## Pt4AgAu [C2/m]
r2SCAN results
ρ: 18.83 g/cm^3
formation energy with respect to competing phases: 24 meV/atom
cohesive energy of the solid: 4.84 eV atom⁻¹
density of states at the Fermi level: 1.15 per eV per atom

## V9W5Se24 [Pmm2]
r2SCAN results
ρ: 7.19 g/cm^3
formation energy with respect to competing phases: 83 meV/atom
cohesive energy of the solid: 4.51 eV atom⁻¹
density of states at the Fermi level: 0.16 per eV per atom

## MgSeO4·2H2O [I-43d]
r2SCAN results
ρ: 2.84 g/cm^3
formation energy with respect to competing phases: 48 meV/atom
cohesive energy of the solid: 3.83 eV atom⁻¹

## Mn2Co [I4/mmm]
r2SCAN results
ρ: 7.45 g/cm^3
cohesive energy of the solid: 3.96 eV atom⁻¹
density of states at the Fermi level: 0.151 per eV per atom

## aluminium arsenate [P-1]
r2SCAN results
ρ: 4.09 g/cm^3
formation energy with respect to competing phases: 21 meV/atom
cohesive energy of the solid: 5.12 eV atom⁻¹
expt.: AlAsO4 (P3121): density = 3.25 g/cm³

## AcMo6Se8 [R-3]
r2SCAN results
ρ: 7.28 g/cm^3
formation energy with respect to competing phases: -22 meV/atom
cohesive energy of the solid: 4.74 eV atom⁻¹
density of states at the Fermi level: 0.46 per eV per atom

## Ba2HfSnO6 [Fm-3m]
r2SCAN+rVV10 results
ρ: 7.82 g/cm^3
formation energy with respect to competing phases: -9 meV/atom
cohesive energy of the solid: 6.33 eV atom⁻¹

## BiRu3O9 [R-3]
r2SCAN+rVV10 results
ρ: 6.62 g/cm^3
formation energy with respect to competing phases: 38 meV/atom
cohesive energy of the solid: 4.83 eV atom⁻¹